Crystal  Space group  Case  experiment  Functional  Remark  Result
spinel MgAl2S4(310) surface  -  -  -  r2SCAN  -  surface energy per unit area 0.60 J m-2
Ag2ZnSnSe3S  Cm  -  -  the study of doping limits (r2SCAN+rVV10, against HSE06's band edges)  -  E_pin(p-type) − E_VBM -0.14 eV; n-type doping limit (E_CBM − EF) 0.04 eV
monoclinic Fe1 Pb15 S48(20-1) surface  Cm, #8  -  -  r2SCAN+rVV10  -  surface energy per unit area 0.17 J m-2
La4O4SeS2  Amm2  -  -  r2SCAN  -  formation energy -3.14 eV per atom
PbTb2Te4  Pnma  -  PbTb2Te4 (phase not stated): band gap = 0.49 eV  HSE06  4f levels left out  theoretical energy gap 1.53 eV
α-BaZr(PO4)2  C2/m  -  -  r2SCAN+U ΔSCF, scaled to measurement  -  estimated position of the lowest-energy 4f–5d absorption of trivalent cerium 4.21 eV
tetragonal Hg1 La2 O2 S2(114) surface  P4_2/nmc, #137  -  -  r2SCAN  -  surface energy per unit area 0.73 J m-2
orthorhombic Cu11 Ga3  Amm2, #38  -  -  r2SCAN  -  V/N 12.0 Å³ per atom
monoclinic C3 Cr2 Nb2  C2/m, #12  -  -  r2SCAN+rVV10  -  K0 235 GPa
CuMgInTe3  I-42d  -  -  r2SCAN+rVV10  -  hydrogenic donor binding energy 14.2 meV; donor Bohr radius 47.3 Å; static dielectric constant for point-charge screening 10.7
monoclinic Ca1 Ge4 O9  C2, #5  -  -  HSE06 with spin-orbit coupling where it matters, at 300 K  -  electron density-of-states effective mass (HSE06) 0.37 mₑ
cubic Fe4 Mg1 Nb1  F-43m, #216  -  -  r2SCAN  -  V/N 13.5 Å³ per atom
scheelite-type YVO4  I4_1/a, #88  native O interstitial (O_i)  -  r2SCAN  -  O binding energy (one added atom) -1.80 eV; ΔV on adding one O atom 6.4 Å3; O-induced change in net cell magnetic moment (one atom added) 0.00 μ_B
LiLa3Te4  I4/mmm  -  -  r2SCAN+rVV10  -  ρ 5.89 g/cm3; decomposition energy ΔEd (compound minus competing phases) 14 meV per atom; E_coh 4.76 eV per atom; Fermi-level density of states 0.46 per eV per atom
Co5Al6  Immm  elements: metals  -  PBEsol  -  minimum site-exchange energy of two unlike atoms 2.63 eV
monoclinic Ca2 K3 O6 Ta1  C2/m, #12  -  -  r2SCAN  -  magnetization M 0.00 μB per atom